Calculated properties

When tetragonal InFeY₂ in P4/mmm is calculated with r²SCAN, the In NQCC (absolute value) is 193 MHz and the highest nuclear quadrupole resonance frequency of indium is 32.1 MHz.

When tetragonal Co₂LuGe₂ in I4/mmm is calculated with r²SCAN, the volume is 15.1 A^3/atom.

When orthorhombic ZnCu₃La₂ in Fmmm is calculated with r²SCAN, the n(Zn 3d) per atom summed over filled states is 9.9 and the centre of gravity of the occupied Zn 3d states with respect to the Fermi energy is -7.53 eV.

When CaPbBr4 in C2/m is calculated with r2SCAN+rVV10 shifted to the HSE06 gap, the index of refraction at 589 nm approximately perpendicular to the bc-plane is 2.01, the b-axis refractive index at 589 nm is 2.09 and the n (λ = 589 nm, E at 8° to c) is 2.11.

We ran r²SCAN on Ti6MnIn2 in P-62m and found that its volume is 18.0 A^3/atom.

We ran r2SCAN+U on orthorhombic CuCdAsO₅H in Pnma and found that its n(Cu 3d) per atom summed over filled states is 9.2, its mean energy of the filled copper 3d states measured from the valence band edge is -3.21 eV, its n(Cd 4d) per atom summed over filled states is 10, its mean energy of the filled cadmium 4d states measured from the valence band edge is -6.65 eV, its n(H 1s) per atom summed over filled states is 0.3 and its mean energy of the filled hydrogen 1s states measured from the valence band edge is -6.91 eV.

When NaLi6TaO6 in R-3m is calculated with r²SCAN, the atomization energy per atom with SOC is 4.86 eV/atom.

When orthorhombic In₄Ba₃ in Immm is calculated with r²SCAN, the formation enthalpy is -0.58 eV/atom.

We ran r2SCAN+rVV10 on orthorhombic Bi₇La₃ in Cmmm and found that its formation enthalpy is -0.74 eV/atom.

When Eu2ZnCoO2Se2 in P3m1 is calculated with r²SCAN, the total magnetic moment per atom is 1.38 Bohr magnetons per atom.

We ran r²SCAN on tetragonal Cd₄Pt₂Ba in P4₂/mnm and found that its colour parameter L* is 80, its CIE a* is 6, its yellowness (b*) is 6 and its CIE 1976 a,b chroma is 8.

When rhombohedral Ir₃Fe₂ in R3̄m is calculated with r²SCAN, the unscreened plasma energy of the conduction electrons is 6.00 eV, the minimum principal-axis bare plasma energy ħω_p,min is 3.05 eV, the −Re(ε)/Im(ε) at a wavelength of 633 nm is 0.55, the absorptance averaged over the solar spectrum in the opaque limit is 27 %, the visible transmittance T_vis at a film thickness of 10 nm is 15 % and the width of the hyperbolic frequency range is 0.00 eV.

We ran r²SCAN on Ba2AgWO6 in C2/m and found that its effective mass of electrons along the crystallographic c axis is 0.84 mₑ, its electron effective mass along b is 1.3 mₑ and its effective mass of electrons normal to the (100) plane is 21 mₑ.

When hexagonal V₅Ge₃ in P6₃/mcm is calculated with r²SCAN, the EFG tensor eigenvalue V_zz for Ge is 8.57 ×10²¹ V/m², the EFG asymmetry parameter η at the Ge site is 0.44, the Ge NQCC (absolute value) is 40.6 MHz and the highest nuclear quadrupole resonance frequency of germanium is 6.67 MHz.

We ran r2SCAN+U+rVV10 on rhombohedral Pt₃CuO₈ in R3̄m and found that its total magnetic moment per atom is 0.00 Bohr magnetons per atom.

When orthorhombic C₅H₇NO₃ in Fdd2 is calculated with r2SCAN+rVV10, the DOS effective mass m_d* of the conduction band is 12 mₑ, the conduction-band effective DOS at 300 K is 1e+21 cm^-3, the energy difference between the first and second conduction bands is 0.00 eV, the hole effective mass is 13 mₑ, the density of states effective mass of holes is 14 mₑ and the effective density of states for holes at T = 300 K is 1.3e+21 cm^-3.

When orthorhombic Co₂Gd₃Ge₃ in Cmcm is calculated with r²SCAN, the maximum ρλ over the transport axes is 55.0 ×10⁻¹⁶ Ω m² and the spin polarisation of the current is -37 %.

We ran r²SCAN on monoclinic ScYLa₂P₄ in P2/m and found that its reflectivity for light of wavelength 450 nm is 36 %, its reflectivity for light of wavelength 550 nm is 34 %, its reflectivity for light of wavelength 633 nm is 35 % and its reflectivity for light of wavelength 650 nm is 36 %.

We ran r²SCAN on tetragonal Pt₂EuSi₂ in I4/mmm and found that its density of states at the Fermi level with spin-orbit coupling is 0.78 per eV per atom.

When rhombohedral Al₄NiYGe₂ in R3̄m is calculated with r²SCAN, the shear modulus is 66.1 GPa, the Young modulus is 161 GPa, the lateral contraction ratio ν is 0.22, the crystal density is 4.51 g/cm³, the inverse volume compressibility is 94.5 GPa and the elastic anisotropy index Aᵁ is 0.16.

We ran r2SCAN+U on Mg2ScMoO6 in P1 and found that its effective mass of electrons along the crystallographic c axis is 2.2 mₑ, its electron effective mass along a direction 2° from [11̄0] is 14 mₑ and its electron effective mass along a direction 6° from [111̄] is 41 mₑ.

We ran r²SCAN on Fe4Ni5Pt3 in P-1 and found that its d_NN(Fe–Ni) is 2.48 Å and its d_NN(Fe–Pt) is 2.53 Å.

When monoclinic BeLiCsI₄ in P2₁/m is calculated with r2SCAN+rVV10, the mean atoms-in-molecules (AIM) charge on Cs is 0.84 e, the mean atoms-in-molecules (AIM) charge on Li is 0.90 e, the mean atoms-in-molecules (AIM) charge on Be is 1.62 e and the mean atoms-in-molecules (AIM) charge on I is -0.84 e.

We ran r²SCAN on Li2Ti6O13 in C2/m and found that its m*_h,b is 7.5 mₑ, its hole mass 3° off the c-axis is 9.4 mₑ and its hole eff. mass (3° from bc-plane normal) is 39 mₑ.